## a-In₀.₁₄Ge₀.₅Te₀.₃₆
r2SCAN results
remark: a learned potential made the glass
static dielectric constant: 27.5